DFT results

## TiAuZn2 (space group F-43m), (110) surface, 4.4 Å film
rev-vdW-DF2 results
WF: 4.6 eV

## Pt₅SSe₈Te (space group P3m1), neutral vacancy on the platinum sublattice (VPt) (site 5 of 5), 45-site supercell, all Δμ = 0 relative to the elemental phases
r²SCAN+D3(BJ)+SOC results
remark: doubtful: it includes the strain energy of another functional's geometry
E_f: 2.5 eV

## MgZrCo (space group Cmcm)
rVV10 results
density of states within about 0.2 eV of the Fermi energy: 0.686 states/eV per atom

## (112̄0)-oriented MgBe₂Zn₂S₅ surface (space group R3m), 5.5 Å thick layer
HSE06 results
calculated E_gap: 3.6 eV

## FeCo₂B, (010) thin film, approximately 10 Å thick, with Pd on the outermost Co sites
LDA results
net magnetization: 0.9 Bohr magnetons per atom

## InGaAl2N4 (space group P3m1), C substituting for N (site 7 of 8), 1 in 24
r2SCAN results
a-axis lattice constant: 3.221 Å
c: 21.25 Å
mean dopant-site bond length (CN = 4): 2.060 Å
relative change in volume per atom: 0.395 %

## FeCoSn₄ (space group I422)
LDA results
remark: doubtful: it includes the strain energy of another functional's geometry
formation enthalpy: 0.1 eV/atom

## Al₁₂Co₂Ni (space group C2/m)
PET-OMat-S (machine-learned potential) results
V/N: 15 Å³ per atom

## monazite LaPO₄, neutral vacancy on the lanthanum sublattice (VLa), 24-atom simulation cell
PBEsol results
net spin magnetic moment per cell: 3 Bohr magnetons
highest spin moment of any atom: 0.339 Bohr magnetons

## ScPd2In7 (space group I4/mmm), (100) surface, 9.0 Å film
LDA results
remark: doubtful
density of states within about 0.2 eV of the Fermi energy: 0.632 states/eV per atom

## Rh3BSn (space group P4/mbm)
r2SCAN results
a-axis lattice constant: 5.722 Å
c: 4.249 Å
density: 10.46 g/cc
mean nearest-neighbour (NN) spacing: 2.197 Å
minimum interatomic distance: 2.078 Å

## Y₃Cu₂Ga₉ (space group C2/m), aluminum-for-gallium substitution (AlGa) (6-fold site), 1-in-18 replacement
LDA results
remark: doubtful: it includes the strain energy of another functional's geometry
substitution energy: 0.0 eV

## Al₅GaSi₆P₆ (space group Cm)
HSE06 results
formation enthalpy: -0.4 eV/atom

## YSc₃Cu₄ (space group P4/mmm), niobium-for-scandium substitution (NbSc) (site 3 of 3), 1-in-12 replacement
HSE06 results
substitution energy: 1.4 eV

## Co₃Si₂Ge₂ (space group Cm)
SG4 results
density of states within about 0.4 eV of the Fermi energy: 0.795 states/eV per atom

## Pb4Sn4Se3Te5 (space group Cm), neutral Pb vacancy (site 1 of 3), 32-atom cell, from the pure elements
r2SCAN results
E_f: 1.5 eV

## Rb₂HgO₂ (space group I4/mmm), cadmium-for-mercury substitution (CdHg), 1-in-9 replacement
HSE06 results
calculated largest gap near EF: 3.528 eV
calculated E_gap (HOMO-LUMO): 3.528 eV

## ScRu₂Ge₂ (space group I4/mmm), neutral vacancy on the germanium sublattice (VGe), 25-atom simulation cell
r²SCAN+SOC results
density of states within about 0.4 eV of the Fermi energy: 0.534 states/eV per atom

## Sc₂GeTe (space group R3̄m), arsenic-for-tellurium substitution (AsTe), 1-in-7 replacement
HSE06 results
substitution energy: 0.5 eV

## BaAgAlGe₂ (space group I4̄m2), neutral aluminum-on-silver antisite defect (AlAg), 25-atom simulation cell
AM05 results
density of states within about 0.4 eV of the Fermi energy: 0.393 states/eV per atom

## Hf₆ZnSn₂, (101̄0) thin film, ~13 Å thick, indexed on the ordered crystal's axes, outermost Sn replaced by In
PBEsol results
remark: doubtful: the average over energy may be far from the value at the Fermi level itself, and can even change the other way
density of states within about 0.2 eV of the Fermi energy: 1.241 states/eV per atom

## MnVSe₃ (space group Pm), neutral vacancy on the selenium sublattice (v_Se) (next to 3 Mn and 1 V), 30-atom simulation cell
HSE06 results
remark: doubtful: the cells may be in different spin or electronic states, so their differences needn't come from the stated change
net spin magnetic moment per cell: 0.005 Bohr magnetons

## Nb₈C₃N₅ (space group Amm2), chlorine-for-carbon substitution (ClC) (site 2 of 3), 1-in-6 replacement
HSE06 results
substitution energy: 0.7 eV

## MnAl₂O₄ spinel
PBEsol results
remark: not the ground state; doubtful: two programs disagree under PBEsol
formation enthalpy: -2.6 eV/atom
expt.: formation enthalpy -2100 kJ/mol (298 K)